Within sX-LDA, SeOF2 (seleninyl fluoride) (No. 11) (at p = 4 GPa) is found to have a computed smallest direct gap of 5.277 eV.
ScSbO4 (P21/c) was studied in WC, where its computed smallest direct gap equals 2.103 eV.